formula; symmetry; system; method; remark; result
the reaction CpH* → (Cp)* + H* on Co/Si-terminated CoSi2(110); -; -; rev-vdW-DF2; not checked against measurements; reaction energy (each species adsorbed separately) 0.21 eV
CuAu-I ordered As2GaIn; -; As-vacancy-assisted migration of As-site Sb, an ordered alloy, path: the lowest for long-range travel, charge +1; DFT (PBEsol); "a rival form or path lies close; not checked against measurements"; "lowest principal value of the saddle's elastic dipole less the ground state's orientation average (positive if it expands the crystal) -7.3 eV; middle principal value of the saddle's elastic dipole less the ground state's orientation average (positive if it expands the crystal) 1.1 eV; highest principal value of the saddle's elastic dipole less the ground state's orientation average (positive if it expands the crystal) 4.0 eV"
amorphous InGaO_x (In/Ga = 3/1); -; "O atom (bonded to 2 In and 1 Ga; 3.42 Å from the defect) (the higher in coupling of 2 such) at interstitial H (charge +1; as a hydroxyl; nearest metals In at 2.5 Å, In at 2.7 Å, In at 2.7 Å, Ga at 2.8 Å and Ga at 2.9 Å)"; r2SCAN meta-GGA; "such values missed their lab check; a learned potential made the glass; includes a lasting rearrangement of the glass"; "quadrupole coupling C_Q of ¹⁷O 6.24 MHz; field-gradient asymmetry η 0.46"
a-InGaZnO4 at a low density of 5.24 g/cm³; -; "Ga atom (with a share of the trapped electrons; neighbours O at 1.87, 1.90 and 1.92 Å; nearest metal Zn at 2.51 Å; 1.81 Å from the defect) at an O vacancy (charge 0; the missing O was bonded to 1 In, 1 Ga and 1 Zn; nearest metals Zn at 1.6 Å, Ga at 1.8 Å, In at 2.5 Å, Zn at 2.6 Å and In at 3.1 Å)"; HSE06 on r2SCAN geometries; "such values missed their lab check; a learned potential made the glass"; "quadrupole coupling C_Q of ⁷¹Ga -14.3 MHz; field-gradient asymmetry η 0.59"
reaction W((CH3)3CN)2(N(CH3)2)2(g) + 5 SiH2I2(g) → WSi2(s) + 2 CH3C(CH2)CH3(g) + 2 CH3NCH2(g) + 3 SiI2(g) + 2 H2(g) + 2 NH3(g) + 4 HI(g); -; -; ωB97M(2) with measured sublimation enthalpies and rev-vdW-DF2's formation energy of the solid; the same calculation in ωB97M-V missed its lab check; reaction enthalpy at 298 K 8.43 eV
Ti(NH3)F4(ads) → Ti(NH3)F3(ads) + F(ads) on TiN(100) with mixed N/Ti termination; -; -; harmonic transition-state theory on optB88-vdW//rev-vdW-DF2; the same calculation in rev-vdW-DF2 missed its lab check on barriers; "log10 of the forward rate constant in s⁻¹ (200 °C) -3.8; log10 of the forward rate constant in s⁻¹ (300 °C) -1.1; log10 of the forward rate constant in s⁻¹ (400 °C) 0.7"
adsorbate-free Mo(110); -; Si atom (bonded to 2 H and 2 Cl, and to 3 Mo of the surface) of intact adsorbed SiH2Cl2, coverage 0.89 × 10¹⁴ cm⁻²; r2SCAN+rVV10; at best metastable, as a reacted form is lower; "bond length Si-H 1.72 Å; shortest bond length Si-Cl 2.06 Å; longest bond length Si-Cl 2.26 Å; shortest bond length Si-Mo (to the surface) 2.49 Å; longest bond length Si-Mo (to the surface) 2.86 Å; height above the adsorbate-free surface's top heavy atom 2.0 Å"
4H-SiC; P63mc; Rh on Si's site, on the hexagonal site of Si, net spin 0 μB at charge +1 and 1 μB at charge 0; HISS; such values missed their lab check; "vertical emission energy if radiative (electron capture at charge +1) 1.55 eV; vertical photoionization energy (electron release from charge 0) 2.28 eV; vertical emission energy if radiative (hole capture at charge 0) 1.40 eV; vertical photoionization energy (hole release from charge +1) 2.13 eV"
wurtzite AlN with 12.5% Ca on the cation sublattice compensated by V_N on 4.17% of N sites; -; fully relaxed Al42Ca6N46 supercell, one special quasi-random structure; r2SCAN meta-GGA; the same calculation in r2SCAN+rVV10 missed its lab check; "optical permittivity perpendicular to c 4.61; optical permittivity along c 4.80"
reaction Ir(acac)* + O* → Ir(CH3C(O)CC(CH3)O)* + OH* on Ir(211); -; acac: acetylacetonate; r2SCAN+rVV10//rev-vdW-DF2; this method puts whole depositions too far uphill; reaction energy (each species adsorbed separately) -0.11 eV
silicon replacing molybdenum at a (112)[1-10] symmetrical tilt boundary in C11b MoSi2; -; areal solute density 1.22 atoms/nm²; DFT (PBEsol); not checked against measurements; segregation energy from the same sort of site in bulk MoSi2 (negative if bound) (most stable site) -2.52 eV
gaseous MoCp2; -; name: bis(cyclopentadienyl)molybdenum; ωB97M-V//ωB97X-D3(BJ); not checked against measurements; "vertical electron affinity 0.28 eV; adiabatic electron affinity 0.45 eV; anion vertical detachment energy 0.54 eV"
α-cristobalite SiO2(101) with 4.9 single silanols per nm²; -; "C atom (in C2H6GaO3; bonded to 2 H, O and Ga) of the adsorbed product of the step O-GaMe2* + O3 → O-GaMe(CH2-OOOH)* (earlier: GaMe3 binds at O-H and loses Me as CH4), coverage 0.61 per nm²"; r2SCAN ΔSCF on r2SCAN+rVV10 geometries; "its lab check passed, but had no case like this; the product may have lower forms"; core-level C 1s binding energy (from the vacuum level of the adsorbate-free surface, calibrated to one measured line) 290.74 eV
BHI⁻(g) → BH⁻(g) + I(g); -; -; ωB97M-V//ωB97X-D3(BJ); not checked against measurements; dissociation energy at 0 K 3.76 eV
wurtzite AlN co-doped with B (12.5% of cation sites) and La (12.5% of cation sites); -; zero external stress, random alloy modelled by one Al36B6La6N48 SQS, no domain walls; r2SCAN meta-GGA; "the same calculation in r2SCAN+rVV10 missed its lab check; uncertain, as one strain is very soft"; "piezoelectric constant d33 8.0 pm/V; piezoelectric constant d31 -3.1 pm/V; piezoelectric constant d15 -8.3 pm/V"
strontium-doped ZrO2 in the polar Pca2_1 phase, Sr on 3.12% of cation sites with compensating V_O on 1.56% of O sites; -; film orientation (111), biaxial strain -2%, alloy model: one Zr31SrO63 SQS, domain state: single, tensor axes: 1 = long axis, 3 = P direction from the fluorite reference; DFT-LDA; not checked against measurements; "elastic constant C44 86 GPa; elastic constant C55 92 GPa; elastic constant C66 122 GPa"
abstraction SiCl(CH3)3(g) + H(g) → Si(CH3)3(g) + HCl(g); -; -; transition-state theory with Eckart tunneling on r2SCAN-D4//ωB97X-D3(BJ); -; "log10 of the rate constant in cm³ molecule⁻¹ s⁻¹ (100 °C, high-pressure limit) -19.0; log10 of the rate constant in cm³ molecule⁻¹ s⁻¹ (200 °C, high-pressure limit) -17.3; log10 of the rate constant in cm³ molecule⁻¹ s⁻¹ (300 °C, high-pressure limit) -16.1; log10 of the rate constant in cm³ molecule⁻¹ s⁻¹ (400 °C, high-pressure limit) -15.3"
clean RuAl(110); -; "surface Ru atom (bonded to 6 Al and 4 Ru, and to C of the adsorbate; 0.1 Å above the adsorbate-free surface's top heavy atom; one of 2 alike) beside reacted Mo(CO)6 (split into C5MoO5 (on Al and Ru) and CO (on Al and Ru)), coverage 1.00 × 10¹⁴ cm⁻²"; PBEsol ΔSCF on r2SCAN+rVV10 geometries; "its lab check passed, but had no case like this; other products may be lower"; core-level Ru 3d5/2 binding-energy shift (relative to the substrate's own line) 0.03 eV
Si; -; Se–vacancy pair (V_Si–Se_Si), total spin moment of 2 μB in the 0 charge state and 1 μB in the -1 charge state; DD-r2SCAN; "the spin is unsure; from an extrapolated curve; such barriers missed their lab check, and real ones can be far lower"; classical capture barrier from the configuration-coordinate curves (hole capture at charge -1) 1.68 eV
argon–xenon neutral-atom pair in isolation; -; lowest-energy state found, separate α and β spatial orbitals; scalar-relativistic r2SCAN; -; "net number of unpaired spins (3.5 Å apart) 0.00; net number of unpaired spins (3.75 Å apart) 0.00"
Au single atom + V_Se(top) + V_Se(bottom), same column, in free-standing 1H-WSe2 monolayer; -; -; HSE06+rVV10 on r2SCAN+rVV10 geometries; not checked against measurements; barrier to pass through the sheet from where it lands 2.37 eV
an extra Mo atom in hydrogenated amorphous silicon, with 10% H; -; Fermi level at mid-gap; DD-PBE0 on r2SCAN geometries; "not checked against measurements; a learned potential made the glass; no lower charge was tried"; most stable charge state 0.00 e
gas-phase reaction NbEt5 + H2O → NbEt4(OH) + C2H6; -; -; r2SCAN-D4//PBE0-D3(BJ); "not checked against measurements; the barrier from the reactants' complex may be much higher"; activation enthalpy at 298 K (one step, from separated reactants) 8.7 kJ/mol
anatase TiO2 with 2 Lu for Ti and 1 O vacancy in 12 formula units; -; lowest arrangement found, stress-free, space group P1, the ideal anatase cell's axes a ≤ b; DFT (PBEsol); not checked against measurements; "lattice constant a 3.777 Å; lattice constant b 3.879 Å; lattice constant c 9.935 Å; volume per formula unit 36.39 Å³; largest deviation of a cell angle from 90° 0.7 degrees"